Simulation summary

| compound | case | method | remark | overlayer-induced change in work function ΔW [eV] |
|---|---|---|---|---|
| unmodified silver (111) | ordered monolayer of the phosphonic acid C10H6F17O3P (R-PO(OH)2 → RPO3H* + ½ H2, R = 1H,1H,2H,2H-perfluorodecyl), areal density 2.32 nm⁻², 1-molecule supercell | r2SCAN+rVV10 on rev-vdW-DF2 geometries | this kind of calculation missed its lab check; such changes were mostly too negative | 0.82 |